DFT results

When Ti at the (11-22)[1-100] symmetric tilt grain boundary in hcp Ru (1.06 solute atoms per nm²) is calculated with PBEsol (remark: the same calculation in r2SCAN missed its lab check), the segregation energy from its most stable site in bulk Ru (negative if bound) (most stable site) is -0.30 eV.

We ran r2SCAN+rVV10 on rev-vdW-DF2 geometries on an ordered monolayer of the thiol C10H5F17S (R-SH → RS* + ½ H2, R = 1H,1H,2H,2H-perfluorodecyl) on bare Cu(111) surface (3.64 molecules/nm², 2 per cell) (remark: this kind of calculation missed its lab check; without the metal adatoms that real thiolates bind; such changes were mostly too negative) and found that its change in work function on coating is 0.16 eV.

We ran HISS on a N-for-O substitution in monoclinic gallium oxide (O site, CN = 4 (Ga), d_avg = 2.01 Å, M = 1 μB (q = 0), 0 μB (q = -1), metastable at q = 0) and found that its mass-weighted displacement ΔQ between the charge states (0/-1) is 3.36 amu^½ Å and its largest displacement of an atom between the charge states (0/-1) is 0.26 Å.

When an antipolar o-Hf0.5Zr0.5O2 (001) film (Pbca, freestanding, 6 cation layers thick) (indexed using lattice parameters 10.0, 5.2 and 5.1 Å, alternating planes of hafnium and zirconium, uptake of 2 H2O per 53 Å² cell on each face) is calculated with one-shot HSE06 on r2SCAN+rVV10 orbitals and geometries (remark: the same calculation in r2SCAN+rVV10 missed its lab check), the surface energy (mean of both faces, relative to the crystal and free H2O at 0 K) is 0.43 J/m² and the energy change from the bare film (per H2O taken up, negative if favorable) is -2.153 eV.

We ran r2SCAN on Hf0.5Zr0.5O2, tetragonal, S.G. P42/nmc, 9.38% of cation sites occupied by Ti (cell and ions relaxed to zero stress, single Zr15Hf14Ti3O64 SQS cell) (remark: the same calculation in r2SCAN+rVV10 missed its lab check) and found that its energy relative to the polar Pca21 phase is 26.2 meV per formula unit.

When gaseous SnOBr2 (name: dibromooxotin) is calculated with PBE0-D3(BJ)//ωB97X-D3(BJ) (remark: not checked against measurements), the vertical ionization energy is 9.83 eV, the adiabatic ionization energy is 9.40 eV, the vertical electron affinity is 1.79 eV, the adiabatic electron affinity is 3.06 eV and the anion vertical detachment energy is 3.92 eV.

We ran r2SCAN ΔSCF on r2SCAN+rVV10 geometries on an O atom (bonded to H and C, and to W of the surface) of intact adsorbed BuOH on bare W(110) (coverage 0.88 per nm²) (remark: its lab check passed, but had no case like this) and found that its core-level O 1s binding energy (from the Fermi level, calibrated to one measured line) is 533.51 eV.

When V_O with added H near the a-HfO2/a-InGaZn4O7 interface (depth in a-HfO2 = 1.0 Å, relative to interface 1) is calculated with HISS (remark: one site in one model; shallow levels aren't counted; the passivant doesn't stay bonded at the defect; includes a wider rearrangement of the stack; its depth differs with its charge), the stable charge across the gap of amorphous InGaZn4O7 is 3 e.

We ran HSE06//r2SCAN+rVV10 on the reaction O(surface) + 1/2 S2(g) → S(surface) + 1/2 O2(g) on clean amorphous HfO2 surface after O-to-S exchange at 5.0 sites per nm² (surface unit cell of 1.20 nm²) (remark: not checked against measurements; a rebuilt layer, which a real surface needn't reach; one patch of a glass that a learned potential made) and found that its mean reaction energy (from zero up to this coverage) is 1.76 eV.

We ran r2SCAN on a Rh-for-Si substitution in 3C-silicon carbide (F-43m) (lowest-energy configuration for each charge state) (remark: not checked against measurements) and found that its relaxation volume (charge +1, Fermi level at the valence band top) is 4.5 Å³, its relaxation volume (charge +1, Fermi level at the conduction band bottom) is 4.0 Å³, its slope of the formation energy with tensile biaxial strain in the (001) plane (charge +1, Fermi level at the valence band top) is -85 meV/% and its slope of the formation energy with tensile strain under uniaxial stress along [110] (charge +1, Fermi level at the valence band top) is -45 meV/%.

When polar orthorhombic (space group No. 29) ZrO2 co-substituted with Y (12.5% of cation sites) and Ge (6.25% of cation sites) plus compensating O-site vacancies (3.12% of O sites) (cell and ions relaxed to zero stress, single Zr26Y4Ge2O62 SQS cell) is calculated with LDA (remark: not checked against measurements; the polar phase is strongly distorted), the lattice constant a is 5.189 Å, the lattice constant b is 5.057 Å and the lattice constant c is 5.074 Å.

When the band of the Si-O stretch of OH bonded to Si (mixed with the motion of the slab's own bonds; the higher in wavenumber of 2 such; one mode per cell) at the reacting site after the step O-SiH2I* + H2O → O-SiH2(OH)* + HI (earlier: SiH2I2 binds at O-H and loses I as HI) on α-cristobalite SiO2(101) with 4.9 single silanols per nm² (1.6 nm² cell) is calculated with PBEsol (remark: not checked against measurements; the product may have lower forms; rough, from few k-points), the infrared intensity (per cell, summed over both in-plane directions) is 47 km/mol.

When interstitial Zn in ScAl7N8 (Cm) (an ordered alloy, with the pure elements as reservoirs) is calculated with rev-vdW-DF2 with HSE06 band edges (remark: a lower state may be missing; not checked against measurements), the formation energy with Fermi level in mid gap is 4.68 eV and the most stable charge with Fermi level in mid gap is 2 e.

We ran scalar-relativistic r2SCAN on an isolated pair of neutral Ag and Sn atoms (lowest electronic state found, the interaction energy over the bare nuclei's repulsion) (remark: not checked against measurements) and found that its screening function (0.35 Å apart) is 0.0924, its screening function (0.4 Å apart) is 0.0730, its screening function (0.45 Å apart) is 0.0594, its screening function (0.5 Å apart) is 0.0492, its screening function (0.6 Å apart) is 0.0337 and its screening function (0.7 Å apart) is 0.0225.

When a Cl atom (bonded to Si of the surface; one of 2 alike) of reacted Cl2 (split into 2 × Cl (on Si)) on bare Si(100), with buckled dimers (p(2×2)) (coverage 0.85 per nm²) is calculated with PBEsol ΔSCF on r2SCAN+rVV10 geometries (remark: other products may be lower), the core-level Cl 2p3/2 binding energy (from the vacuum level of the adsorbate-free surface, calibrated to one measured line) is 203.92 eV.

When the reaction O-H* + Ru(tmm)(CO)3 → O-Ru(CO)3(tmm·H)* (Ru(tmm)(CO)3 = tricarbonyl(trimethylenemethane)ruthenium) at a full inhibitor layer of bis(dimethylamino)dimethylsilane (bound by SiMe2(NMe2)2 + H* → SiC4H12N* + C2H7N; 2.3 per nm²), less one molecule per cell, on hydroxylated monoclinic ZrO2(-111), with 4.5 bridging OH per nm² (1.33 nm² cell, gas at 10 Pa) is calculated with transition-state theory on ωB97M-V//r2SCAN+rVV10 (remark: not checked against measurements; the product can fall back, so it assumes a further step that takes 1 s; with estimated vibrations), the log10 of the net rate per site in s⁻¹, ignoring competing reactions (150 °C) is -10.6, the log10 of the net rate per site in s⁻¹, ignoring competing reactions (250 °C) is -11.0 and the log10 of the net rate per site in s⁻¹, ignoring competing reactions (350 °C) is -11.4.

When C11b WSi2 (112)[1-10] symmetric tilt grain boundary containing interstitial N (1 solute atom per 0.82 nm²) is calculated with r2SCAN (remark: not checked against measurements), the segregation energy from an interstitial site in bulk WSi2 (negative if bound) (most stable site) is -1.55 eV.

We ran LDA on rutile TiO2 with 1 Zr for Ti in 8 formula units ((110) film at 0% biaxial strain, space group C2/m, the ideal rutile cell's axes a ≤ b) (remark: the same calculation in PBEsol on the r2SCAN+rVV10 structure missed its lab check; for one orientation of the dopants) and found that its optical permittivity along a is 6.93, its optical permittivity along b is 6.93 and its optical permittivity along c is 8.22.

When Hf0.5Zr0.5O2 (polar orthorhombic, No. 29) doped with Sc and P on 3.12% and 3.12% of the cation sites respectively (σ = 0, Hf15Zr15ScPO64 SQS (one configuration), monodomain, direction 1 = longest axis, direction 3 = +P defined from the fluorite structure) is calculated with LDA (remark: not checked against measurements), the elastic constant C44 is 85 GPa, the elastic constant C55 is 86 GPa and the elastic constant C66 is 121 GPa.

We ran binary-encounter-Bethe (BEB) theory on Hartree-Fock orbitals with an ωB97M-V threshold on gaseous SbCl3(NH3) (name: amminetrichloroantimony) (remark: not checked against measurements) and found that its total electron-impact ionization cross section at 70 eV is 16.4 Å², its total electron-impact ionization cross section at 100 eV is 15.7 Å², its total electron-impact ionization cross section at 200 eV is 12.1 Å², its total electron-impact ionization cross section at 500 eV is 6.89 Å² and its total electron-impact ionization cross section at 1000 eV is 4.12 Å².

We ran PBEsol (partly with r2SCAN force constants) + T-matrix and Boltzmann transport on a Li-for-Al substitution in aluminum arsenide (-2 charge state, 1 × 10²⁰ defects per cm³, excluding phonon scattering by free carriers) (remark: the same calculation in r2SCAN missed its lab check on dopants that give free carriers; the defect's scattering is probably a little low; the change in the bonds probably reaches beyond the atoms calculated) and found that its lattice thermal conductivity at 200 K is 43.1 W/(m K), its lattice thermal conductivity at 400 K is 24.8 W/(m K) and its lattice thermal conductivity at 600 K is 17.6 W/(m K).

We ran scalar-relativistic r2SCAN on a pair of neutral Cl and Cd atoms in vacuum (lowest state identified, negative values mean the cadmium end is negative) (remark: the basis may hold a barely bound electron too tightly) and found that its dipole moment (0.45 Å apart) is -2.98 D.

When a gas-phase ligand-exchange intermediate (reactants TiBr4 + AlCl3, products TiBr3Cl + AlBrCl2) (spin singlet, original and newly formed bonds coexisting) is calculated with ωB97X-D3(BJ), the Ti-Br distance (bond that the reaction breaks) is 2.57 Å, the Ti-Br Mayer bond order (bond that the reaction breaks) is 0.69, the Al-Cl distance (bond that the reaction breaks) is 2.20 Å, the Al-Cl Mayer bond order (bond that the reaction breaks) is 0.77, the Ti-Cl distance (bond that the reaction forms) is 2.51 Å and the Ti-Cl Mayer bond order (bond that the reaction forms) is 0.58.

We ran PBEsol at r2SCAN's lattice on the Hf-P pair (Hf_Si–P_Si) in β-silicon nitride (q = +1, point group C1, approximately Cs) and found that its mean distance from P to 4 N neighbours (for the defect's P) is 1.645 Å.

We ran r2SCAN+rVV10 on one K atom on free-standing monolayer 1H-MoSe2 with O in place of one Se of the upper face (where it lands from above) (remark: this method missed its lab check) and found that its height above the sheet's mid-plane is 3.55 Å.

When the gas-phase reaction ZnEt2 + H2O → ZnEt(OH) + C2H6 is calculated with ωB97M-V//PBE0-D3(BJ) (remark: not checked against measurements; the barrier from the reactants' complex may be much higher), the activation enthalpy at 298 K (one step, from separated reactants) is 74.2 kJ/mol, the Gibbs energy of activation at 298 K and 1 bar (one step, from separated reactants) is 117 kJ/mol, the Gibbs energy of activation at 500 K and 1 bar (one step, from separated reactants) is 147 kJ/mol and the Gibbs energy of activation at 700 K and 1 bar (one step, from separated reactants) is 177 kJ/mol.

When an O atom (bonded to 2 In and 2 Zn; 3.41 Å from the defect) at an O vacancy (charge 0; the missing O was bonded to 3 In and 1 Ga; nearest metals In at 1.7 Å, Ga at 1.7 Å, In at 2.6 Å, In at 2.8 Å and In at 3.5 Å) in a-InGaZnO (In:Ga:Zn = 3:1:1) is calculated with LAK on r2SCAN geometries (remark: such values missed their lab check; a learned potential made the glass; the sign means little, as η is near 1), the quadrupole coupling C_Q of ¹⁷O is -2.80 MHz.

When the intermediate in the aqueous cleavage of the Si-O bond of Si(OH)3-OSiF3 (a cluster model of SiO2) by acid hydrolysis with H3O⁺ (3 further explicit waters, etchant at 1 mol/L, associative path; at this point: adduct) is calculated with B3LYP-D4/C-PCM, the Si-O distance (bond to the leaving group) is 1.729 Å.

We ran DD-PBE0 on hydrogen interstitial (H_i) in a-In-Ga-Zn-O with In:Ga:Zn = 3:2:1 (remark: a learned potential made the glass; leaves out levels buried in the valence band) and found that its standard deviation over sites of the filled Kohn-Sham level of H (charge -1) is 0.19 eV.

We ran collision-limit rate theory on ωB97M-V//ωB97X-D3(BJ) on the gas-phase protolysis AlCl3 + CH3CH(CH3)OH → Al(CH3CH(CH3)O)Cl2 + HCl (remark: this method missed its lab check on rates; no saddle was found, and the real rate may be far lower; the pair may be trapped as a complex) and found that its log10 of an upper bound on the rate constant in cm³ molecule⁻¹ s⁻¹ (100 °C, high-pressure limit) is -12.3, its log10 of an upper bound on the rate constant in cm³ molecule⁻¹ s⁻¹ (200 °C, high-pressure limit) is -12.0, its log10 of an upper bound on the rate constant in cm³ molecule⁻¹ s⁻¹ (300 °C, high-pressure limit) is -11.9 and its log10 of an upper bound on the rate constant in cm³ molecule⁻¹ s⁻¹ (400 °C, high-pressure limit) is -11.7.

We ran ωB97M-V//ωB97X-D3(BJ) on gaseous PdH2 (name: palladium dihydride) (remark: the singlet is spin-contaminated, so the true gap may differ much; a species has a lower, rearranged form) and found that its electronic energy of the singlet relative to the triplet is 0.27 eV.

We ran RPBE on r2SCAN geometries on Ir on Al's site in TiAl3 (I4/mmm) (the lowest of the inequivalent sites, rich limits set by the pure elements or spontaneous vacancies, ignoring other compounds) (remark: not checked against measurements) and found that its solution energy (Ti-rich, Ir from bulk Ir) is -0.93 eV and its solution energy (Al-rich, Ir from bulk Ir) is -0.41 eV.